Simulation summary

| Compound | Space group | Functional | Result |
|---|---|---|---|
| PdAgS$_{4}$ | P2/c, no. 13 | r²SCAN | average Bader charge of Ag 0.52 e; average Bader charge of Pd 0.42 e; average Bader charge of S -0.23 e |
| LaPd5Au2 | I4/mmm | r²SCAN | average Bader charge of La 1.48 e; average Bader charge of Pd -0.24 e; average Bader charge of Au -0.13 e |